| crystal | symmetry | functional | mean distance from the Mo site to its 6 nearest neighbours [Å] |
|---|---|---|---|
| MoS$_{2}$Se$_{4}$Sn$_{2}$ | C2/m | r²SCAN+rVV10 | 2.600 |